Within DFT (r2SCAN), Li2GeS3 (P61) is found to have an E_f of -1.0 eV per atom.